| Compound | Space group | Case | Method | Remark | Result |
|---|---|---|---|---|---|
| H at an interstitial site in low-density amorphous InGaZnO4, ρ = 5.53 g cm⁻³ | - | averaged over sites | DD-PBE0 | a learned potential made the glass; not checked against measurements; some of its traps are shallow in r2SCAN, and may ionise in a larger cell | ΔE(hydride → OH beside 2 trapped e⁻, q = -1) -0.44 eV |
| Ti-doped m-HfO2 (P21/c), 6.25 cat% Ti | - | in-plane lattice fixed to the polar phase's (001) plane at -3% biaxial strain, most stable orientation of this phase, one Hf30Ti2O64 special quasirandom structure | r²SCAN+rVV10 | not checked against measurements | total energy relative to the ferroelectric orthorhombic (Pca2_1) film -44.0 meV per formula unit |
| 3C-silicon carbide | F-43m | interstitial carbon (C_{i}), 3C polytype, charge +1, spin 1/2, about D2 symmetry, nucleus: Si with 4 C at 1.87 to 1.89 Å, 7.35 Å from the atom with the most spin, mean of 4 alike | hybrid DFT (HSE06) | the isotropic part lacks core polarization | Si-29 contact hyperfine constant -6.62 MHz; ²⁹Si dipolar hyperfine coupling T (A∥ = a_iso + 2T) -0.17 MHz |
| SiO2(101) (α-cristobalite, single SiOH: 4.9 nm⁻²) | - | F atom (bonded to Ge) of intact adsorbed GeF4, surface coverage 0.61 nm⁻² | r²SCAN ΔSCF on r²SCAN+rVV10 geometries | its lab check passed, but had no case like this; at best metastable, as a reacted form is lower | F 1s binding energy (referenced to the vacuum level of the adsorbate-free surface, calibrated to one measured line) 691.60 eV |
| Si2CN4 (silicon carbodiimide nitride) | Aea2 | aluminum interstitial defect (Al_{i}) | DFT (r2SCAN) | - | Bader charge on Al for defect charge state q = +3 2.53 e; Bader charge on Al for defect charge state q = +1 2.38 e; Bader charge on Al for defect charge state q = 0 2.40 e; Bader charge on Al for defect charge state q = -1 2.43 e; Bader charge on Al for defect charge state q = -3 2.34 e; Bader charge on Al for defect charge state q = -4 2.36 e |
| gas-phase dissociative electron attachment e⁻ + ZrEtCl3 → ZrEtCl2 + Cl⁻ | - | - | CCSD(T)//ωB97X-D3(BJ) | not checked against measurements | thermodynamic threshold (T = 0 K) 1.57 eV |
| gas-phase reaction Hf(CH3O)3Cp + Si(NH2)4 → Hf(NHSi(NH2)3)(CH3O)3 + CpH | - | second reactant: a molecular model of an amino group; surface modeled: silicon nitride | ωB97X-D3(BJ) | - | distance between the Hf and C atoms of the reacting bond in the first reactant 2.51 Å; Mayer bond index for the Hf-C bond that reacts in the first reactant 1.56; q_Hirshfeld(Hf) in the first reactant 0.73 e; d(H–N) of the reacting bond in the second reactant 1.01 Å; Mayer bond order of the reacting H-N bond in the second reactant 0.95 |
| the reaction CH3NCC(CH2)O* → CH3NC* + CH2CO* on Ni-terminated δ-Ni2Si(100) (axes b < a < c) | - | - | r²SCAN+rVV10//rev-vdW-DF2 | not checked against measurements | reaction energy at infinite separation of the adsorbed species 0.13 eV |
| fluorinated α-Al2O3(0001), with 15.3 F per nm² | - | reaction AlI2* + F* + SiI4(g) → AlI3* + SiFI3(g) at a top Al atom (originally bonded to 3 O and 3 F), 1.37 nm² cell | r²SCAN+rVV10 | not checked against measurements | ΔE_uptake of the ligand 0.42 eV |
| gas-phase reaction of NbCl5 with (CH3)3CNH2 to form Nb((CH3)3CNH)Cl4 by proton transfer and HCl elimination | - | - | ωB97X-D3(BJ) | - | distance between the Nb and Cl atoms of the reacting bond in the first reactant 2.30 Å; Mayer bond index for the Nb-Cl bond that reacts in the first reactant 1.13; q_Hirshfeld(Nb) in the first reactant 0.74 e; d(H–N) of the reacting bond in the second reactant 1.02 Å; Mayer bond order of the reacting H-N bond in the second reactant 0.99 |
| an adlayer of atomic I on Si-terminated HfSi(210) (axes b < c < a) | - | 1.07 nm² cell | r²SCAN+rVV10//rev-vdW-DF2 | not checked against measurements | E_form per adsorbate (mean, 0.9 nm⁻², I2(g) reference) -1.94 eV; E_form per adsorbate (mean, 1.9 nm⁻², I2(g) reference) -1.94 eV; E_form per adsorbate (mean, 2.8 nm⁻², I2(g) reference) -1.92 eV; E_form per adsorbate (mean, 3.7 nm⁻², I2(g) reference) -1.93 eV; E_form per adsorbate (mean, 4.7 nm⁻², I2(g) reference) -1.85 eV; E_form per adsorbate (mean, 5.6 nm⁻², I2(g) reference) -1.80 eV |
| Si0.5Ge0.5(100)-(2×1) with the single dangling bond of every dimer atom passivated by H | - | band of the bend of SiH bonded to Ge and two Si (mixed with the bend of SiH bonded to two Ge and Si; 2 modes per cell), simulation cell of 1.2 nm² | rev-vdW-DF2 | one random arrangement of the alloy | mean harmonic wavenumber weighted by IR intensity 594 cm⁻¹ |